Simulation summary

| compound | symmetry | case | method | remark | theoretical band gap at 0% mean linear strain [eV] | theoretical band gap at 0.8% mean linear strain [eV] | theoretical band gap at 2% mean linear strain [eV] | theoretical band gap at 4% mean linear strain [eV] | theoretical band gap at 6% mean linear strain [eV] | theoretical band gap at 8% mean linear strain [eV] |
|---|---|---|---|---|---|---|---|---|---|---|
| Si (silicon) | No. 227 | under negative hydrostatic pressure | r2SCAN | on a k-mesh that may miss the band edges | 0.80 | 0.84 | 0.89 | 0.97 | 1.03 | 1.00 |